Computed values

interface of PbTi0.75Zr0.25O3 with SrSn0.25Hf0.75O3 (substrate: PbTi0.75Zr0.25O3(001)) / a dielectric-dependent hybrid + spin-orbit coupling / hole barrier from the first layer into the second 1.46 eV / computed first layer's gap 2.48 eV / computed second layer's gap 6.83 eV
interface of Ga0.875In0.125N with Al0.6875In0.3125N (substrate: Al0.6875In0.3125N(0001)) / HSE06 + spin-orbit coupling (remark: this method failed a lab check: barrier for holes) / hole barrier from the first layer into the second 0.0662 eV
Al0.1875Ga0.8125As0.6875Sb0.3125/Al0.125Ga0.875As0.5Sb0.5 on InP(001) / HSE06 + spin-orbit coupling / hole barrier from the first layer into the second -0.0810 eV / computed first layer's gap 0.905 eV
interface of β-Ga1.25Al0.75O3 with β-Ga0.5Al1.5O3 (substrate: β-Ga1.25Al0.75O3(010)) / a dielectric-dependent hybrid + spin-orbit coupling (remark: this method failed a lab check: barrier for holes) / hole barrier from the first layer into the second 0.157 eV
interface of Ca₀.₅Ba₀.₅HfO₃ with SrSnO₃ (substrate: SrSnO₃(001)) / a dielectric-dependent hybrid + spin-orbit coupling / hole barrier from the first layer into the second 0.162 eV / computed first layer's gap 6.00 eV / computed second layer's gap 4.28 eV
Ba0.5Sr0.5ZrO3/SrZrO3 on SrZr0.25Sn0.75O3(001) / a dielectric-dependent hybrid + spin-orbit coupling / hole barrier from the first layer into the second 0.0665 eV / computed first layer's gap 5.58 eV / computed second layer's gap 5.91 eV
interface of GaSb with Hg₀.₁₈₇₅Cd₀.₆₂₅Mg₀.₁₈₇₅S₀.₃₁₂₅Se₀.₆₈₇₅ (substrate: GaSb(110)) / HSE06 + spin-orbit coupling / hole barrier from the first layer into the second 1.50 eV / computed first layer's gap 0.593 eV / computed second layer's gap 1.43 eV
β-In0.5Ga1.5O3/β-Al0.5In0.5GaO3 on β-In0.25Ga1.75O3(001) / a dielectric-dependent hybrid + spin-orbit coupling (remark: this method failed a lab check: barrier for holes) / hole barrier from the first layer into the second -0.117 eV
interface of Zn₀.₈₁₂₅Mg₀.₁₈₇₅O with Mg₀.₀₆₂₅Cd₀.₁₂₅Zn₀.₈₁₂₅O (substrate: GaN(0001)) / HSE06 + spin-orbit coupling (remark: this method failed a lab check: barrier for holes) / hole barrier from the first layer into the second -0.163 eV
interface of SrGe0.75Sn0.25O3 with SrGe0.75Hf0.25O3 (substrate: SrGe0.75Hf0.25O3(001)) / a dielectric-dependent hybrid + spin-orbit coupling / hole barrier from the first layer into the second 0.0251 eV / computed first layer's gap 3.05 eV / computed second layer's gap 4.68 eV
interface of YIn₀.₇₅Al₀.₂₅O₃ with SrZrO₃ (substrate: KTa₀.₇₅Nb₀.₂₅O₃(001)) / a dielectric-dependent hybrid + spin-orbit coupling / hole barrier from the first layer into the second 0.476 eV / computed first layer's gap 5.26 eV / computed second layer's gap 5.90 eV
interface of Zn₀.₁₈₇₅Cd₀.₁₂₅Mg₀.₆₈₇₅S₀.₇₅Se₀.₂₅ with In₀.₀₆₂₅Al₀.₄₃₇₅Ga₀.₅As (substrate: Ge(110)) / HSE06 + spin-orbit coupling / hole barrier from the first layer into the second -1.75 eV / computed first layer's gap 3.47 eV / computed second layer's gap 1.85 eV
interface of In₀.₇₅Al₀.₂₅P₀.₉₃₇₅Sb₀.₀₆₂₅ with Cd₀.₃₇₅Mg₀.₆₂₅S₀.₈₇₅Te₀.₁₂₅ (substrate: InP₀.₉₃₇₅Sb₀.₀₆₂₅(110)) / HSE06 + spin-orbit coupling / hole barrier from the first layer into the second 0.768 eV / computed first layer's gap 1.36 eV / computed second layer's gap 2.27 eV
interface of Mg₀.₉₃₇₅Cd₀.₀₆₂₅Se with InAs (substrate: InAs(110)) / HSE06 + spin-orbit coupling / hole barrier from the first layer into the second -1.62 eV / computed first layer's gap 3.06 eV / computed second layer's gap 0.300 eV
interface of Mg0.9375Cd0.0625Se with AlAs0.125P0.25Sb0.625 (substrate: Mg0.9375Cd0.0625Se(110)) / HSE06 + spin-orbit coupling / hole barrier from the first layer into the second -2.04 eV / computed first layer's gap 3.33 eV / computed second layer's gap 1.42 eV
GaAs/Si0.09375Ge0.90625 on GaAs(110) / HSE06 + spin-orbit coupling / hole barrier from the first layer into the second -0.533 eV / computed first layer's gap 1.30 eV / computed second layer's gap 0.745 eV